Computed values

[DFT-r2SCAN] Cu [Fm-3m], W-C pair (W on Cu's site and interstitial C), 108-site supercell, 4.09 Å apart, sharing 1 host neighbour, C beside 6 Cu (remark: not checked against measurements): binding energy of the complex (positive if association is favoured) = 0.030 eV
[rev-vdW-DF2 on r2SCAN+rVV10 geometries] one Al atom on free-standing monolayer 1H-WS2 with O in place of one S of the upper face (remark: the same calculation in r2SCAN+rVV10 missed its lab check): depth of the deepest binding site below the free-atom energy (positive if bound) = 1.65 eV, saddle-point energy for passing through, measured from the free-atom limit = 3.31 eV, energy of the lowest-energy site referenced to the adatom on the pristine sheet = -0.61 eV, transition-state energy of through-layer migration, adatom on the pristine layer as reference = 4.35 eV